Calculated properties

When a neutral Pt vacancy in Pt2Al3 (P-3m1) (45-atom cell) is calculated with vdW-DF2, the density of states within about 0.4 eV of the Fermi level is 0.239 states/eV per atom.
We ran r2SCAN on Au1 Zn5 (P2₁/m) and found that its density of states within about 0.4 eV of the Fermi level is 0.242 states/eV per atom.
We ran r2SCAN on substitutional aluminum on the tin site (5-fold site) in Au8 Ba3 Sn3 (P1̄) (1 in 6) and found that its density of states within about 0.4 eV of the Fermi level is 0.394 states/eV per atom.
When Cu3 Ga2 Y1 (Cmmm) is calculated with BEEF-vdW, the density of states within about 0.4 eV of the Fermi level is 0.376 states/eV per atom.
We ran PBEsol on substitutional palladium on the antimony site in permingeatite (Cu₃SbSe₄) (1 in 4) and found that its density of states within about 0.4 eV of the Fermi level is 0.450 states/eV per atom.
When Ag2 Al2 La1 (I4/mmm) is calculated with r²SCAN+D3(BJ)-ATM+SOC, the density of states within about 0.4 eV of the Fermi level is 0.577 states/eV per atom.
We ran LDA on titanium digermanide (P2₁/m) (remark: doubtful: the average over energy may be far from the value at the Fermi level itself, and can even change the other way) and found that its density of states within about 0.4 eV of the Fermi level is 0.405 states/eV per atom.
We ran HSE06 on ScSn2Ge (Cmcm) and found that its density of states within about 0.4 eV of the Fermi level is 0.286 states/eV per atom.